Calculated properties

1. P21/c MoO2(10-1) on P63mc AlN(11-20): r²SCAN+rVV10 with HSE06 band edges (remark: this method failed a lab check: a barrier's change between two metals on one substrate) electron barrier 3.49 eV, hole barrier 2.16 eV
2. F-43m GaP(110) on F-43m BP(110): r²SCAN+rVV10 with HSE06 band edges valence offset (film less substrate) -0.416 eV, conduction offset (film less substrate) -0.154 eV
3. hafnium oxide (Hf5O2) [C2/c]: r2SCAN (remark: the crystal is unstable) energy given off on taking up solid Ni 0.98 eV per Ni atom
4. Ag(111)/Bi2O2Se(103) stack: r²SCAN+rVV10 with HSE06 band edges (remark: this method failed a lab check: a barrier's change between two metals on one substrate) electron barrier -0.456 eV, hole barrier 1.40 eV
5. Fm-3m TiN(100) on F-43m AlSb(110): r²SCAN+rVV10 shortest distance across 1.98 Å, interface dipole -1.68 eV
6. TiAlN2(110) [rock salt (100)]/As2Se3(010) stack: r²SCAN+rVV10 with HSE06 band edges (remark: this method failed a lab check: a barrier's change between two metals on one substrate) electron barrier 1.05 eV, hole barrier 0.918 eV
7. TaN(10-10) (P-6m2)/orthorhombic perovskite BaTiO3(100) junction: r²SCAN+rVV10 shortest distance across 2.01 Å, interface dipole 0.793 eV
8. ScAs(100)/Ti(10-11) junction: r²SCAN+rVV10 work of separation 2.91 J/m², shortest distance across 2.65 Å, contact potential 0.263 eV
9. P63/mmc Mg(10-11) on Pnma YF3(010): r²SCAN+rVV10 shortest distance across 2.06 Å, interface dipole 0.954 eV
10. Hf(0001)/Ba2HfS4(110) junction, coincidence cell 2: r²SCAN+rVV10 (remark: this method failed a lab check: work of separation) work of separation 2.02 J/m²
11. Cd(0001) on Na2O(111) (antifluorite structure): r²SCAN+rVV10 (remark: this method failed a lab check: a work of adhesion's change between two substrates) work of separation 0.510 J/m², work of adhesion (at most twice the metal's surface energy) 0.505 J/m², contact angle 84.3 degrees
12. hexagonal Co(10-10)/MnS(100) junction: r²SCAN+rVV10 shortest distance across 2.38 Å, interface dipole 1.33 eV
13. scandium zirconium nitride (Sc8ZrN6) [C2/m]: r2SCAN density 4.20 g/cm³, energy above competing phases 54 meV/atom, cohesive energy 6.15 eV/atom, states at Fermi level 0.44 per eV per atom
14. Y3Ge5(001)/InGaAs2(112) [zincblende (110)] junction: r²SCAN+rVV10 (remark: this method failed a lab check: work of separation) work of separation 0.943 J/m²
15. ZrTe5(021)/SrGa4O7(001) junction: r²SCAN+rVV10 shortest distance across 1.98 Å, interface dipole 0.153 eV
16. Zn2GeS4 [I-42m]: HSE06 theoretical band gap 3.62 eV